At the MACE-MPA-0 (machine-learned potential) level, Bi2FeAlO6 in R3, rhombohedral shows a bulk modulus B of 105 GPa.